Simulation summary

| formula | symmetry | case | theory | remark | result |
|---|---|---|---|---|---|
| Ba2SrTi3O9 | Amm2 | -1.5% equibiaxial strain in (010) | LDA | - | theoretical minimum direct band gap 2.241 eV |
| HfCr2C2 | R-3m | - | GGA-PBEsol | - | mass density 9.519 g/cm3; mean nearest-neighbor separation 2.021 Å; lattice constant a 2.996 Å; lattice constant c 20.63 Å; average distance from the Cr site to its 3 nearest neighbors 1.958 Å |
| GaNbO4 | P1 | P1 chemical order, 65% hetero-pairs | r²SCAN | - | theoretical band-gap energy 2.93 eV |
| TaV2Cr4Mo | Pmmm | - | optB86b-vdW | - | DOS within ~0.2 eV of EF 0.672 states/eV per atom |
| Mg2Sn4Se5Te | P3m1 | - | PET-OMAD-S (machine-learned potential) | without LO-TO splitting | ω_max(Γ) 241 1/cm |
| NaHSe | P21/m | - | r²SCAN | - | volume 19.2 Å³ per atom |
| Fe6AlSi | R-3m | - | PET-OMat-S (machine-learned potential) | - | volume 11.3 Å³ per atom |
| CsRbPdSi2 | P3m1 | - | r²SCAN | - | second-order elastic constant C13 2.65 GPa; second-order elastic constant C33 153.3 GPa; second-order elastic constant C44 1.63 GPa; ν (Hill average) 0.316 |